Computed values

LDA run on rock-salt phase of Al0.67Sc0.33N containing 4.17 at.% Ca (cation basis) and 4.17 at.% O (anion basis), zero pressure, one Al30Sc16Ca2N46O2 SQS (remark: the same calculation in HSE06 missed its lab check) finished: calculated band gap (counting any defect levels) = 1.25 eV
HSE06 on r²SCAN+rVV10 geometries run on monoclinic HfO2 (P21/c) alloyed with Ga and Ta at 12.5% and 12.5% of the metal sites, respectively, zero pressure, one Hf24Ga4Ta4O64 SQS (remark: not checked against measurements) finished: calculated band gap (counting any defect levels) = 4.96 eV
LDA run on wurtzite AlN with Ca on 25% of the cation sites and Ge on 25% of the cation sites, stress-free, one quasi-random Al24Ca12Ge12N48 cell (remark: the same calculation in HSE06 missed its lab check) finished: calculated band gap (counting any defect levels) = 1.35 eV
HSE06 on r²SCAN+rVV10 geometries run on polar Pca2₁ phase of HfO2 with 9.38 cat.% Sr and compensating vacancies on 4.69% of O sites, zero pressure, one Hf29Sr3O61 SQS (remark: not checked against measurements; the polar phase is strongly distorted) finished: calculated band gap (counting any defect levels) = 5.48 eV
rev-vdW-DF2 run on a 3-layer stack of MoSi2N4 in AbBcBbA CaAbAaC AcCbCcA stacking, sites lettered from the bottom, anions in capitals (remark: not checked against measurements) finished: calculated band gap = 1.55 eV
HSE06 on r²SCAN+rVV10 geometries run on wz-GaN with a cation-site Er concentration of 41.7%, zero external stress, single Ga28Er20N48 SQS cell, lowest-lying free (unconstrained) switching path found, 48-f.u. cell (remark: 4f levels left out) finished: calculated band gap (at the transition state) = 2.76 eV
HSE06 run on wurtzite GaN with Mg on 12.5% of the cation sites and Mo on 4.17% of the cation sites, stress-free, one quasi-random Ga40Mg6Mo2N48 cell (remark: this method missed its lab check) finished: calculated band gap (counting any defect levels) = 2.10 eV
HSE06 on r²SCAN+rVV10 geometries run on Ca-Zr co-doped wurtzite AlN with 8.33% Ca and 8.33% Zr on the cation sites, zero external stress, single Al40Ca4Zr4N48 SQS cell, concerted ferroelectric switching via layered hexagonal geometry finished: calculated band gap (at the transition state) = 2.88 eV
r2SCAN run on tetragonal (P42/nmc) ZrO2 with Ce on 12.5% of the cation sites, clamped to the polar phase's (001) plane at 0% biaxial strain, in its own lowest orientation, one quasi-random Zr28Ce4O64 cell (remark: not checked against measurements) finished: calculated band gap (counting any defect levels) = 2.55 eV
HSE06 on r²SCAN+rVV10 geometries run on anatase TiO2 supercell of 12 formula units with 2 Ti replaced by La and 1 O vacancy, most stable configuration found, fully relaxed cell, P1 symmetry (remark: not checked against measurements; the anatase cell is partly reconstructed) finished: calculated band gap = 4.58 eV
HSE06 run on wurtzite AlN with Sc on 20.8% of the cation sites, stress-free, one quasi-random Al38Sc10N48 cell (remark: this method missed its lab check) finished: calculated band gap (counting any defect levels) = 5.05 eV
r2SCAN run on 1L-SnTe in the SnS-type phase, armchair lattice constant changed by -2%, zigzag unchanged, internal coordinates relaxed from a polar input structure (remark: not checked against measurements) finished: calculated band gap = 0.94 eV
HSE06 run on monoclinic (P21/c) Hf0.5Zr0.5O2 with Co on 6.25% of the cation sites and compensating vacancies on 3.12% of the O sites, stress-free, one quasi-random Hf15Zr15Co2O62 cell (remark: not checked against measurements) finished: calculated band gap (counting any defect levels) = 4.53 eV
HSE06 on r²SCAN+rVV10 geometries run on (11-20) 180° domain wall in wurtzite AlN, armchair polarity-inversion boundary at -1% biaxial strain across the c axis (remark: not checked against measurements; small changes of the gap are unreliable) finished: calculated band gap (of a single domain, on the supercell's k-mesh) = 5.85 eV, calculated band gap (with the walls, on the supercell's k-mesh) = 5.71 eV, valence band edge relative to a single domain's = 0.12 eV, conduction band edge relative to a single domain's = -0.02 eV
r²SCAN+rVV10 run on Ti-doped antipolar orthorhombic Pbca ZrO2 with 9.38% of the cation sites occupied by Ti, zero pressure, one Zr29Ti3O64 SQS (remark: not checked against measurements) finished: calculated band gap (counting any defect levels) = 3.37 eV
LDA run on polar orthorhombic (space group No. 29) Hf0.5Zr0.5O2 co-substituted with Gd (3.12% of cation sites) and Sc (3.12% of cation sites) plus compensating O-site vacancies (1.56% of O sites), zero pressure, one Hf15Zr15GdScO63 SQS (remark: not checked against measurements; 4f levels left out) finished: calculated band gap (counting any defect levels) = 3.30 eV